Li3Ni5Ge2 (space group R-3m, rhombohedral) by r²SCAN => largest local moment 0.37 μ_B, magnetization 0.16 T, spin polarization ratio at the Fermi energy (absolute value) 20 %, ferromagnetic stabilization energy relative to the lowest competing magnetic order 12 meV per magnetic atom
perovskite-type EuRh3B by PBE => shear modulus μ 69 GPa, modulus of elasticity 182 GPa
BaCo2S4 (space group I4/m) by r²SCAN => net spin moment 0.3 μ_B/atom
Ge2ClF7 (space group R3m, rhombohedral) by HSE06 => calculated band gap 6.2 eV